Compound; Symmetry; System; Functional; Remark; Result
m-ZrO2; -; Te substituting for O, O site in a shell of 3 Zr, mean radius 2.09 Å, charge states +3 and +2 with net moments of 1 μB and 0 μB respectively, the +3 state being metastable; DD-r2SCAN; "it has rearranged away from the named sites; one charge is never the lowest (negative U); such values missed their lab check"; "Franck–Condon relaxation energy in charge state +3 after a vertical transition from charge state +2 0.91 eV; Huang–Rhys factor on the q = +3 potential energy surface, starting from the q = +2 structure 22; effective mode energy in charge state +3, one-dimensional +3/+2 configuration coordinate 34 meV; Franck–Condon relaxation energy in charge state +2 after a vertical transition from charge state +3 0.99 eV; Huang–Rhys factor on the q = +2 potential energy surface, starting from the q = +3 structure 24; effective mode energy in charge state +2, one-dimensional +3/+2 configuration coordinate 35 meV"
F⁺ fragment ion production via e⁻ + TiH2F → TiH2 + F⁺ + 2e⁻ in the gas phase; -; -; CCSD(T)//ωB97X-D3(BJ); not checked against measurements; thermochemical threshold at 0 K 23.82 eV
perovskite SrHfO3 with 4 Ca for Sr in 8 formula units; -; one quasi-random cell, stress-free, space group Pm; DD-PBE0 on r2SCAN+rVV10 geometries; not checked against measurements; computed band gap E_g 6.52 eV
the reaction Al(C2H5)3Cl* + Ir(CO)3* → Al(C2H5)2Cl* + Ir(C2H5)(CO)3* on Al/Ir-terminated IrAl(110); -; -; RPBE//rev-vdW-DF2; "this method puts whole depositions too far uphill; a bond is so stretched that an adsorbate may be little more than its pieces"; reaction energy relative to isolated adsorbed species, without coadsorbate interactions -1.02 eV
adsorption of Ru(acac)3 on bare Cu(111); -; adsorbed without dissociation, 0.67/nm²; rev-vdW-DF2; -; shortest O_ads–Cu_surf bond distance 2.03 Å
(OH + H)/Ge(100)-(2×1) with one pair on every dimer and all pairs oriented alike along the row; -; "band of the bend of OH bonded to Ge (the higher in wavenumber of 2 such; one mode per cell) at the reacting site after the step O-H* + HfCl4 → O-HfCl3* + HCl, cell area 1.3 nm²"; DFT-PBEsol; "not checked against measurements; the product may have lower forms"; infrared band strength per cell for out-of-plane polarisation 29 km/mol
a single Pt adatom on monolayer MoS2; -; -; transition-state theory on PBEsol with r2SCAN+rVV10's prefactor; the same calculation in r2SCAN+rVV10 missed its lab check on barriers; "hopping rate per path in the easiest direction at 25 °C 6.1 s⁻¹; hopping rate per path in the easiest direction at 100 °C 1400 s⁻¹; hopping rate per path in the easiest direction at 250 °C 720000 s⁻¹; hopping rate per path in the easiest direction at 400 °C 2.3e+07 s⁻¹"
Si0.5Ge0.5(100)-(2×1) with the dangling bond of every dimer atom saturated by one H; -; "O atom (in C5H9O2; bonded to H and C; donating an H bond to O) of reacted acetylacetone (enol) (turned into C5H9O2 (with H from the slab, on Si)), surface concentration Γ = 0.82 nm⁻²"; HSE06 ΔSCF on r2SCAN+rVV10 geometries; "one random arrangement of the alloy; other products may be lower"; O 1s binding energy (referenced to the vacuum level of the adsorbate-free surface, calibrated to one measured line) 537.32 eV
gaseous XeF2; -; name: xenon difluoride; ωB97X-D3(BJ); -; "harmonic frequency ω_1 (of 4 modes, lowest first) 217 cm-1; harmonic frequency ω_2 (of 4 modes, lowest first) 220 cm-1; harmonic frequency ω_3 (of 4 modes, lowest first) 548 cm-1; harmonic frequency ω_4 (of 4 modes, lowest first) 574 cm-1"
bulk YF3; Pnma; etch reaction YF3(s) + CH3OH(g) → YF2(OCH3)(g) + HF(g); r2SCAN+rVV10; -; overall reaction energy per atom removed 5.38 eV
amorphous In-Ga-Zn oxide (In:Ga:Zn = 2:3:1); -; "In atom (bonded to 5 O and 1 H; to 6 O without the defect; 1.93 Å from the defect) at an O vacancy holding one H (charge -1; as H on metal; the missing O was bonded to 1 In and 2 Ga; nearest metals Ga at 2.0 Å, In at 2.1 Å, Ga at 2.2 Å, Ga at 2.6 Å and Ga at 3.4 Å)"; DFT-r2SCAN; "not checked against measurements; a learned potential made the glass; it may ionize in a larger cell; metals trap two of the electrons, and in HSE06 such forms are almost never as stable as charge +1; without the cell's charged background, about 0.2 eV higher per unit of positive charge; with the core hole its sign may differ"; "initial-state In 1s binding energy relative to the average for indium in the defect-free film 0.25 eV; In 1s BE shift (initial state only, same atom, defective minus pristine) 0.21 eV"
single Cu atom on freestanding 1H-MoSe2 monolayer with an Se divacancy formed by removing the top and bottom Se atoms of one column; -; at its final position after adsorption; r2SCAN+rVV10; -; "QTAIM charge of Cu 0.09 e; Hirshfeld spin moment of Cu 0.05 μ_B; total magnetic moment 1 μ_B; shortest copper–molybdenum distance 2.58 Å"